{"compound": "amorphous SiO2 with 4.1 OH per nm²", "system": "MoO2Cl2 adsorbed on a full inhibitor layer of ethanol (bound by EtOH + OH* → C2H5O* + H2O; 3.4 per nm²), less one molecule per cell,, 1.45 nm² cell, gas at 10 Pa", "method": "transition-state theory on optB88-vdW//r2SCAN+rVV10", "remark": "not checked against measurements; one patch of a glass that a learned potential made; the slab has a lower form; with estimated vibrations", "log10 of the fractional coverage of physisorbed or chemisorbed intact molecules in equilibrium with the gas at 400 °C, not counting reactions": -7.9}
{"compound": "amorphous Si3N4 with 4.3 NH2 and 4.3 NH per nm²", "system": "diethyl sulfide adsorbed, 1.16 nm² cell, gas at 10 Pa", "method": "transition-state theory on HSE06-D3(BJ)//r2SCAN+rVV10", "remark": "not checked against measurements; one patch of a glass that a learned potential made; the slab has a lower form", "log10 of the fractional coverage of physisorbed or chemisorbed intact molecules in equilibrium with the gas at 250 °C, not counting reactions": -5.7}